First-principles data

wurtzite CdSe in No. 186, copper at an interstitial site
functional: r²SCAN+rVV10
remark: may include the filling of a band
binding energy of one added Cu atom: -1.89 eV

InN in No. 216, copper at an interstitial site
functional: DFT (r2SCAN)
binding energy of one added Cu atom: -2.38 eV
volume that one added Cu atom takes up: 12.3 Å³
change of the cell's net moment with one Cu atom added: 0.00 μB

triclinic MoO4Zn, copper at an interstitial site
functional: DFT (r2SCAN)
binding energy of one added Cu atom: -1.97 eV
volume that one added Cu atom takes up: 8.4 Å³
change of the cell's net moment with one Cu atom added: 1 μB

β′-MoO3 in P21/c, interstitial Cu
functional: DFT (r2SCAN)
remark: may include the filling of a band
binding energy of one added Cu atom: -0.13 eV

GeHg2O4 in No. 70, copper at an interstitial site
functional: DFT (r2SCAN)
remark: may include the filling of a band
binding energy of one added Cu atom: -1.14 eV

CdHg4Te5 in No. 156, copper at an interstitial site
functional: r²SCAN+rVV10
binding energy of one added Cu atom: -1.35 eV
volume that one added Cu atom takes up: 13.3 Å³
change of the cell's net moment with one Cu atom added: 0.00 μB

In17Li3N18 in No. 6, copper at an interstitial site
functional: DFT (r2SCAN)
remark: may include the filling of a band
binding energy of one added Cu atom: -1.15 eV

NbO4Tl in No. 13, copper at an interstitial site
functional: DFT (r2SCAN)
binding energy of one added Cu atom: -1.68 eV
volume that one added Cu atom takes up: 17.7 Å³
change of the cell's net moment with one Cu atom added: 1 μB

Cr2O12SiZr2 in No. 15, copper at an interstitial site
functional: DFT (r2SCAN)
binding energy of one added Cu atom: -0.17 eV
volume that one added Cu atom takes up: -18.1 Å³
change of the cell's net moment with one Cu atom added: 1 μB

In18MoN20 in No. 31, copper at an interstitial site
functional: DFT (r2SCAN)
remark: may include the filling of a band
binding energy of one added Cu atom: 0.39 eV

Cd2GeTe4 in No. 111, copper at an interstitial site
functional: r²SCAN+rVV10
binding energy of one added Cu atom: -0.33 eV
volume that one added Cu atom takes up: 10.1 Å³
change of the cell's net moment with one Cu atom added: 0.00 μB

Hg5In2Te8 in No. 119, copper at an interstitial site
functional: r²SCAN+rVV10
remark: may include the filling of a band
binding energy of one added Cu atom: -0.69 eV